DFT results

[r2SCAN+D3(BJ)] TiS₃ (Cmcm, No. 63), +1.5% equibiaxial strain in (010): strain-induced change in total energy = 4.078 meV/atom, average in-plane stress (tensile positive) = 2.265 GPa
[PET-OMat-S (machine-learned potential)] Ti₆HfNb₂In₃ (Cmmm, No. 65), (001) in-plane biaxial strain of +2.4%, no out-of-plane cell relaxation: strain-induced change in total energy = 14.18 meV/atom, average in-plane stress (tensile positive) = 4.765 GPa
[DFT (r2SCAN)] Cd2HgZnS4 (R3m), +3% uniaxial strain along [1-100], other dimensions held: strain-induced change in total energy = 5.969 meV/atom, uniaxial stress σ (positive in tension) = 2.607 GPa
[r2SCAN+rVV10] InGaAs₂ (Cm, No. 8), -0.75% equibiaxial strain in (001): strain-induced change in total energy = 1.035 meV/atom, average in-plane stress (tensile positive) = -0.886 GPa
[SevenNet-l3i5 (machine-learned potential)] MgLa₂ (Cmcm, No. 63), -0.5% equibiaxial strain in (001): strain-induced change in total energy = 0.274 meV/atom, average in-plane stress (tensile positive) = -0.265 GPa
[DFT (PBEsol)] BeZnSTe (R3m, No. 160), uniaxially strained by +1.6% along [0001], zero transverse strain: strain-induced change in total energy = 1.980 meV/atom, uniaxial stress σ (positive in tension) = 2.198 GPa
[hybrid DFT (HSE06)] HfCoGe2 (P4/nmm), +1.5% biaxial strain in the (110) plane: strain-induced change in total energy = 6.728 meV/atom, average in-plane stress (tensile positive) = 4.533 GPa
[DFT (r2SCAN)] SrCuSeF (P4/nmm, No. 129), ε_[110] = +1%, uniaxial: strain-induced change in total energy = 0.351 meV/atom, uniaxial stress σ (positive in tension) = 0.618 GPa
[DFT (PBEsol)] Ca₂Au₂AsP (P3m1, No. 156), shear strain of +1.8% between the [0001] and [112̄0] directions: strain-induced change in total energy = 0.596 meV/atom, shear component of the stress tensor = 0.505 GPa
[PET-OMAD-S (machine-learned potential)] Zr₃Co (Cmcm, No. 63), shear strain of +2.25% between the [010] and [001] directions: strain-induced change in total energy = 0.963 meV/atom, shear component of the stress tensor = 0.728 GPa
[DFT (r2SCAN)] GaAl₂N₃ (I4̄m2, No. 119), ε_[100] = +2.4%, uniaxial: strain-induced change in total energy = 5.878 meV/atom, uniaxial stress σ (positive in tension) = 7.333 GPa
[PET-OMAD-S+D3(BJ) (machine-learned potential)] HP3-SiS₂, +1.6% equibiaxial strain in (110): strain-induced change in total energy = 2.196 meV/atom, average in-plane stress (tensile positive) = 1.065 GPa
[PET-MAD-S 1.6 (machine-learned potential)] A15 V3Ga (Pm-3n), +3% biaxial strain in the (001) plane, other dimensions held: strain-induced change in total energy = 23.90 meV/atom, average in-plane stress (tensile positive) = 9.231 GPa
[r2SCAN+D3(BJ)] HfSeTe (P3m1, No. 156), +3% equibiaxial strain in (0001): strain-induced change in total energy = 17.25 meV/atom, average in-plane stress (tensile positive) = 3.222 GPa
[r2SCAN+SOC] HfMoSi2C4 (P3m1), +2% biaxial strain in the (0001) plane, other dimensions held: strain-induced change in total energy = 13.89 meV/atom, average in-plane stress (tensile positive) = 8.621 GPa
[PET-OMat-S (machine-learned potential)] MoIr3 (P63/mmc), +0.75% biaxial strain in the (0001) plane: strain-induced change in total energy = 2.670 meV/atom, average in-plane stress (tensile positive) = 3.937 GPa